Simulation summary

- Ru2Si (Pnma), suspended (001)-oriented film, 0.62 nm in thickness,, 10-atomic-layer slab, both surfaces Si-terminated, unrelaxed spacing of 0.24 Å to the subsurface Ru layer, T = 300 K, transport along [010]: DFT-r2SCAN (remark: not checked against measurements) ballistic conductance normalised to width 4.83 G₀/nm, ballistic electrical conductance divided by cross-section area 0.607 ×10¹⁵ S/m², ballistic G/A as a fraction of the bulk value 0.806, conductivity ratio σ/σ_bulk assuming equal, constant relaxation times 0.693
- TiN (Fm-3m), free-standing 1.48 nm thick (100) film, 7 atomic layers, 300 K, current along [001]: PBEsol on rescaled r2SCAN geometries (remark: not checked against measurements) ballistic conductance normalised to width 22.0 G₀/nm, ballistic electrical conductance divided by cross-section area 1.16 ×10¹⁵ S/m², ballistic G/A as a fraction of the bulk value 1.02, conductivity ratio σ/σ_bulk assuming equal, constant relaxation times 0.919
- iridium (Ir) (Fm-3m), suspended (111)-oriented film, 0.44 nm in thickness,, 2 ML, T = 300 K, I ∥ [10-1]: DFT-r2SCAN (remark: not checked against measurements) ballistic Landauer conductance per unit width at μ − EF = -0.2 eV 12.7 G₀/nm, ballistic Landauer conductance per unit width at μ − EF = -0.1 eV 12.1 G₀/nm, ballistic Landauer conductance per unit width at μ − EF = +0.1 eV 12.7 G₀/nm, ballistic Landauer conductance per unit width at μ − EF = +0.2 eV 11.8 G₀/nm
- niobium monophosphide (NbP) (I41md), suspended (112)-oriented film, 1.09 nm in thickness,, 10 atomic layers thick, inequivalent surfaces, Nb termination on top, current in the [1-10] direction at 300 K: RPBE on rescaled r2SCAN geometries (remark: not checked against measurements; functionals differ widely on its moments) ballistic Landauer conductance per unit width at μ − EF = -0.2 eV 3.13 G₀/nm, ballistic Landauer conductance per unit width at μ − EF = -0.1 eV 3.14 G₀/nm, ballistic Landauer conductance per unit width at μ − EF = +0.1 eV 3.48 G₀/nm, ballistic Landauer conductance per unit width at μ − EF = +0.2 eV 3.64 G₀/nm
- cobalt metal (Co) (Fm-3m), suspended (111)-oriented film, 1.4 nm in thickness,, 7 ML, T = 300 K, I ∥ [1-21]: DFT-PBEsol (remark: not checked against measurements) ballistic Landauer conductance per unit width at μ − EF = -0.2 eV 20.4 G₀/nm, ballistic Landauer conductance per unit width at μ − EF = -0.1 eV 21.7 G₀/nm, ballistic Landauer conductance per unit width at μ − EF = +0.1 eV 23.3 G₀/nm, ballistic Landauer conductance per unit width at μ − EF = +0.2 eV 24.4 G₀/nm
- Pt (Fm-3m), free-standing 2.26 nm thick (111) film, 10 atomic layers, 300 K, current along [10-1]: r2SCAN on rescaled PBEsol geometries (remark: not checked against measurements) ballistic conductance normalised to width 53.7 G₀/nm, ballistic electrical conductance divided by cross-section area 1.83 ×10¹⁵ S/m², ballistic G/A as a fraction of the bulk value 0.899, conductivity ratio σ/σ_bulk assuming equal, constant relaxation times 0.730
- scandium trialuminide (Al3Sc) (Pm-3m), suspended (110)-oriented film, 0.43 nm in thickness,, 3 atomic layers, Al-terminated on both sides, T = 300 K, transport along [001]: PBEsol on rescaled r2SCAN geometries (remark: not checked against measurements; functionals differ widely on its moments) ballistic Landauer conductance per unit width at μ − EF = -0.2 eV 3.80 G₀/nm, ballistic Landauer conductance per unit width at μ − EF = -0.1 eV 4.26 G₀/nm, ballistic Landauer conductance per unit width at μ − EF = +0.1 eV 4.02 G₀/nm, ballistic Landauer conductance per unit width at μ − EF = +0.2 eV 3.62 G₀/nm
- Os (P63/mmc), free-standing 0.43 nm thick (0001) film, 2 atomic layers, 300 K, current along [11-20]: PBEsol on rescaled r2SCAN geometries (remark: not checked against measurements) ballistic Landauer conductance per unit width at μ − EF = -0.2 eV 7.91 G₀/nm, ballistic Landauer conductance per unit width at μ − EF = -0.1 eV 8.05 G₀/nm, ballistic Landauer conductance per unit width at μ − EF = +0.1 eV 9.93 G₀/nm, ballistic Landauer conductance per unit width at μ − EF = +0.2 eV 10.5 G₀/nm
- molybdenum monophosphide (MoP) (P-6m2), suspended (11-20)-oriented film, 0.65 nm in thickness,, 4 ML, T = 300 K, I ∥ [1-100]: PBEsol + non-self-consistent spin-orbit coupling on rescaled r2SCAN geometries (remark: not checked against measurements) ballistic conductance normalised to width 3.15 G₀/nm, ballistic electrical conductance divided by cross-section area 0.380 ×10¹⁵ S/m², ballistic G/A as a fraction of the bulk value 0.613, conductivity ratio σ/σ_bulk assuming equal, constant relaxation times 0.227
- cobalt disilicide (CoSi2) (Fm-3m), suspended (111)-oriented film, 1.23 nm in thickness,, 12 atomic layers, Si termination top and bottom, bulk-truncated d12(Si–Co) = 0.77 Å, ordered F adatoms (8.2 nm⁻²) on the top face only, 300 K, I ∥ [10-1]: PBEsol on rescaled r2SCAN geometries (remark: not checked against measurements) ballistic conductance normalised to width 11.0 G₀/nm, ballistic electrical conductance divided by cross-section area 0.697 ×10¹⁵ S/m², ballistic G/A as a fraction of the bulk value 0.867, conductivity ratio σ/σ_bulk assuming equal, constant relaxation times 0.690, ballistic conductance normalised by that of the bare film for the same transport direction 0.815
- metallic rhodium (Rh) (Fm-3m), suspended (111)-oriented film, 1.1 nm in thickness,, 5 atomic planes, ordered array of 8 Cl adatoms per nm² on the upper surface, at 300 K, current flow in the [1-21] direction: DFT-r2SCAN (remark: not checked against measurements; the adsorbed atoms are so close that they probably repel and overlap) ballistic Landauer conductance per unit width at μ − EF = -0.2 eV 23.5 G₀/nm, ballistic Landauer conductance per unit width at μ − EF = -0.1 eV 22.3 G₀/nm, ballistic Landauer conductance per unit width at μ − EF = +0.1 eV 21.3 G₀/nm, ballistic Landauer conductance per unit width at μ − EF = +0.2 eV 21.3 G₀/nm
- molybdenum (Mo) (Im-3m), suspended (110)-oriented film, 1.78 nm in thickness,, 8 atomic planes, ordered array of 7.1 H adatoms per nm² on the upper surface, at 300 K, current flow in the [001] direction: PBEsol on rescaled r2SCAN geometries (remark: not checked against measurements) ballistic conductance normalised to width 27.8 G₀/nm, ballistic electrical conductance divided by cross-section area 1.22 ×10¹⁵ S/m², ballistic G/A as a fraction of the bulk value 0.928, conductivity ratio σ/σ_bulk assuming equal, constant relaxation times 0.720, ballistic conductance normalised by that of the bare film for the same transport direction 0.863
- copper dialuminide (CuAl2) (I4/mcm), suspended (110)-oriented film, 2.83 nm in thickness,, 27-atomic-layer slab, both surfaces Al-terminated, unrelaxed spacing of 0.77 Å to the subsurface Cu layer, T = 300 K, transport along [001]: PBEsol on rescaled r2SCAN geometries (remark: not checked against measurements) ballistic conductance normalised to width 37.4 G₀/nm, ballistic electrical conductance divided by cross-section area 1.02 ×10¹⁵ S/m², ballistic G/A as a fraction of the bulk value 0.894, conductivity ratio σ/σ_bulk assuming equal, constant relaxation times 0.796
- cobalt monoaluminide (CoAl) (Pm-3m), suspended (100)-oriented film, 1.27 nm in thickness,, 9 atomic layers, Al-terminated on both sides, T = 300 K, transport along [011]: DFT-PBEsol (remark: not checked against measurements) ballistic conductance normalised to width 9.91 G₀/nm, ballistic electrical conductance divided by cross-section area 0.604 ×10¹⁵ S/m², ballistic G/A as a fraction of the bulk value 1.39, conductivity ratio σ/σ_bulk assuming equal, constant relaxation times 1.26, majority-spin fraction of the ballistic conductance 72 %
- Ru (P63/mmc), free-standing 0.68 nm thick (11-20) film, 5 atomic layers, 300 K, current along [0001]: RPBE on rescaled r2SCAN geometries (remark: not checked against measurements; functionals differ widely on its moments) ballistic Landauer conductance per unit width at μ − EF = -0.2 eV 10.9 G₀/nm, ballistic Landauer conductance per unit width at μ − EF = -0.1 eV 11.8 G₀/nm, ballistic Landauer conductance per unit width at μ − EF = +0.1 eV 11.5 G₀/nm, ballistic Landauer conductance per unit width at μ − EF = +0.2 eV 12.4 G₀/nm
- RuAl (Pm-3m), free-standing 1.48 nm thick (110) film, 7 atomic layers, 300 K, current along [001]: RPBE on rescaled r2SCAN geometries (remark: not checked against measurements; functionals differ widely on its moments) ballistic conductance normalised to width 20.7 G₀/nm, ballistic electrical conductance divided by cross-section area 1.07 ×10¹⁵ S/m², ballistic G/A as a fraction of the bulk value 0.866, conductivity ratio σ/σ_bulk assuming equal, constant relaxation times 0.685
- Ta (Im-3m), free-standing 0.67 nm thick (111) film, 7 atomic layers, 300 K, current along [10-1]: DFT-r2SCAN (remark: not checked against measurements; magnetic here, unlike the bulk, perhaps spuriously; functionals differ widely on its moments) ballistic Landauer conductance per unit width at μ − EF = -0.2 eV 5.74 G₀/nm, ballistic Landauer conductance per unit width at μ − EF = -0.1 eV 4.78 G₀/nm, ballistic Landauer conductance per unit width at μ − EF = +0.1 eV 4.47 G₀/nm, ballistic Landauer conductance per unit width at μ − EF = +0.2 eV 6.21 G₀/nm
- niobium disilicide (NbSi2) (P6222), suspended (0001)-oriented film, 0.22 nm in thickness,, 1 monolayer, 300 K, transport along [10-10]: RPBE on rescaled r2SCAN geometries (remark: not checked against measurements) ballistic Landauer conductance per unit width at μ − EF = -0.2 eV 4.73 G₀/nm, ballistic Landauer conductance per unit width at μ − EF = -0.1 eV 5.93 G₀/nm, ballistic Landauer conductance per unit width at μ − EF = +0.1 eV 4.81 G₀/nm, ballistic Landauer conductance per unit width at μ − EF = +0.2 eV 3.84 G₀/nm
- PtAl (P213), suspended (111)-oriented film, 1.13 nm in thickness,, [10-1] transport at 300 K, 16 atomic planes, top and bottom surfaces differ, upper one terminated by Pt and cut 0.87 Å above the nearest underlying Al plane: PBEsol on rescaled r2SCAN geometries (remark: not checked against measurements) ballistic Landauer conductance per unit width at μ − EF = -0.2 eV 3.42 G₀/nm, ballistic Landauer conductance per unit width at μ − EF = -0.1 eV 3.22 G₀/nm, ballistic Landauer conductance per unit width at μ − EF = +0.1 eV 3.75 G₀/nm, ballistic Landauer conductance per unit width at μ − EF = +0.2 eV 3.17 G₀/nm
- TaN (P-6m2), free-standing 1.76 nm thick (11-20) film, 12 atomic layers, 300 K, current along [1-100]: RPBE on rescaled r2SCAN geometries (remark: not checked against measurements) ballistic Landauer conductance per unit width at μ − EF = -0.2 eV 4.37 G₀/nm, ballistic Landauer conductance per unit width at μ − EF = -0.1 eV 3.09 G₀/nm, ballistic Landauer conductance per unit width at μ − EF = +0.1 eV 2.06 G₀/nm, ballistic Landauer conductance per unit width at μ − EF = +0.2 eV 3.08 G₀/nm
- niobium monoarsenide (NbAs) (I41md), suspended (001)-oriented film, 1.77 nm in thickness,, 12 atomic planes, different top and bottom terminations (top: Nb), ordered array of 8.3 H adatoms per nm² on the upper surface, at 300 K, current flow in the better-conducting in-plane ⟨100⟩ direction: PBEsol on rescaled r2SCAN geometries (remark: not checked against measurements; functionals differ widely on its moments) ballistic Landauer conductance per unit width at μ − EF = -0.2 eV 10.0 G₀/nm, ballistic Landauer conductance per unit width at μ − EF = -0.1 eV 10.3 G₀/nm, ballistic Landauer conductance per unit width at μ − EF = +0.1 eV 5.55 G₀/nm, ballistic Landauer conductance per unit width at μ − EF = +0.2 eV 3.70 G₀/nm
- Cu3Al (Pmmn), suspended (100)-oriented film, 0.21 nm in thickness,, a < b, 1 atomic layer thick, transport along [010] at 300 K: RPBE on rescaled r2SCAN geometries (remark: not checked against measurements) ballistic conductance normalised to width 3.30 G₀/nm, ballistic electrical conductance divided by cross-section area 1.19 ×10¹⁵ S/m², ballistic G/A as a fraction of the bulk value 1.25, conductivity ratio σ/σ_bulk assuming equal, constant relaxation times 1.19
- ruthenium monosilicide (RuSi) (Pm-3m), suspended (110)-oriented film, 0.21 nm in thickness,, 1 monolayer, 300 K, transport along [001]: DFT-r2SCAN (remark: not checked against measurements; magnetic here, unlike the bulk, perhaps spuriously) ballistic conductance normalised to width 3.07 G₀/nm, ballistic electrical conductance divided by cross-section area 1.15 ×10¹⁵ S/m², ballistic G/A as a fraction of the bulk value 2.66, conductivity ratio σ/σ_bulk assuming equal, constant relaxation times 1.61, majority-spin fraction of the ballistic conductance 46 %
- copper (Cu) (Fm-3m), suspended (111)-oriented film, 4.95 nm in thickness,, 24 ML, T = 300 K, I ∥ [10-1]: DFT-r2SCAN (remark: not checked against measurements) ballistic Landauer conductance per unit width at μ − EF = -0.2 eV 72.9 G₀/nm, ballistic Landauer conductance per unit width at μ − EF = -0.1 eV 73.2 G₀/nm, ballistic Landauer conductance per unit width at μ − EF = +0.1 eV 74.2 G₀/nm, ballistic Landauer conductance per unit width at μ − EF = +0.2 eV 74.2 G₀/nm
- moly disilicide (MoSi2) (I4/mmm), suspended (110)-oriented film, 0.68 nm in thickness,, 3 ML, T = 300 K, I ∥ [1-1-1]: PBEsol + non-self-consistent spin-orbit coupling on rescaled r2SCAN geometries (remark: not checked against measurements) ballistic conductance normalised to width 5.30 G₀/nm, ballistic electrical conductance divided by cross-section area 0.605 ×10¹⁵ S/m², ballistic G/A as a fraction of the bulk value 3.91, conductivity ratio σ/σ_bulk assuming equal, constant relaxation times 2.62
- tungsten monocarbide (WC) (P-6m2), suspended (11-20)-oriented film, 0.44 nm in thickness,, 3 ML, T = 300 K, I ∥ [0001]: DFT-r2SCAN (remark: not checked against measurements; magnetic here, unlike the bulk, perhaps spuriously; functionals differ widely on its moments; another spin state competes) ballistic conductance normalised to width 6.04 G₀/nm, ballistic electrical conductance divided by cross-section area 1.07 ×10¹⁵ S/m², ballistic G/A as a fraction of the bulk value 4.84, conductivity ratio σ/σ_bulk assuming equal, constant relaxation times 4.13, majority-spin fraction of the ballistic conductance 55 %
- titanium disilicide (TiSi2) (Fddd), suspended (111)-oriented film, 1.24 nm in thickness,, cell axes a, b, c in order of increasing length, atomic layers: 20, termination: Si on both faces, unrelaxed outermost Si–Si interlayer spacing: 0.28 Å, temperature: 300 K, transport direction: [1-10]: PBEsol on rescaled r2SCAN geometries (remark: not checked against measurements; partly reconstructed from the ideal cut) ballistic conductance normalised to width 7.27 G₀/nm, ballistic electrical conductance divided by cross-section area 0.456 ×10¹⁵ S/m², ballistic G/A as a fraction of the bulk value 0.731, conductivity ratio σ/σ_bulk assuming equal, constant relaxation times 0.382
- zirconium mononitride (ZrN) (Fm-3m), suspended (100)-oriented film, 0.46 nm in thickness,, 2 ML, T = 300 K, I ∥ [011]: DFT-r2SCAN (remark: not checked against measurements) ballistic conductance normalised to width 7.85 G₀/nm, ballistic electrical conductance divided by cross-section area 1.33 ×10¹⁵ S/m², ballistic G/A as a fraction of the bulk value 1.18, conductivity ratio σ/σ_bulk assuming equal, constant relaxation times 0.940
- tantalum monoarsenide (TaAs) (I41md), suspended (100)-oriented film, 1.72 nm in thickness,, 10 ML, T = 300 K, I ∥ [010]: RPBE on rescaled r2SCAN geometries (remark: not checked against measurements; very sensitive to the Fermi level) ballistic conductance normalised to width 2.74 G₀/nm, ballistic electrical conductance divided by cross-section area 0.122 ×10¹⁵ S/m², ballistic G/A as a fraction of the bulk value 3.01, conductivity ratio σ/σ_bulk assuming equal, constant relaxation times 1.64
- aluminium (Al) (Fm-3m), suspended (111)-oriented film, 0.69 nm in thickness,, 3 atomic planes, ordered array of 7.3 Cl adatoms per nm² on the upper surface, at 300 K, current flow in the [1-21] direction: PBEsol on rescaled r2SCAN geometries (remark: not checked against measurements; partly reconstructed from the ideal cut; the adsorbed atoms are so close that they probably repel and overlap) ballistic conductance normalised to width 13.4 G₀/nm, ballistic electrical conductance divided by cross-section area 1.49 ×10¹⁵ S/m², ballistic G/A as a fraction of the bulk value 0.994, conductivity ratio σ/σ_bulk assuming equal, constant relaxation times 0.852, ballistic conductance normalised by that of the bare film for the same transport direction 1.18
- WSi2 (I4/mmm), free-standing 0.68 nm thick (110) film, 3 atomic layers, with 5.6 F atoms/nm² adsorbed in an ordered layer on the top face, 300 K, current along [1-10]: RPBE on rescaled r2SCAN geometries (remark: not checked against measurements) ballistic Landauer conductance per unit width at μ − EF = -0.2 eV 3.25 G₀/nm, ballistic Landauer conductance per unit width at μ − EF = -0.1 eV 4.71 G₀/nm, ballistic Landauer conductance per unit width at μ − EF = +0.1 eV 4.91 G₀/nm, ballistic Landauer conductance per unit width at μ − EF = +0.2 eV 4.47 G₀/nm
- nickel monoaluminide (NiAl) (Pm-3m), suspended (100)-oriented film, 0.43 nm in thickness,, 3 atomic layers, Al-terminated on both sides, T = 300 K, transport along [011]: PBEsol on rescaled r2SCAN geometries (remark: not checked against measurements) ballistic conductance normalised to width 8.41 G₀/nm, ballistic electrical conductance divided by cross-section area 1.52 ×10¹⁵ S/m², ballistic G/A as a fraction of the bulk value 1.47, conductivity ratio σ/σ_bulk assuming equal, constant relaxation times 1.46